Computed values

Task: estimate the PBEsol result for Zr2CB [P4/mmm].
Answer: formation energy -0.65 eV per atom

Q: What does r2SCAN give for InAuPdSn [F-43m]?
A: The formation energy is 0.00 eV per atom.